ScBe13 (Fm-3c): calculated and measured properties

Density. In the lab it is 2.088 g/cm³ (X-ray density). Calculations give 2.13 g/cm³ with r2SCAN.